DFT results

With r2SCAN+rVV10, we obtain for P42/nmc ZrO2 with S replacing 1.56% of the anions (variable-cell relaxation to zero stress, Zr32O63S supercell) (remark: the tetragonal cell is distorted, and is tetragonal only on average) a mean Born charge of zirconium of 5.42 e, a mean Born charge of oxygen of -2.72 e and a mean Born charge of sulfur of -2.00 e.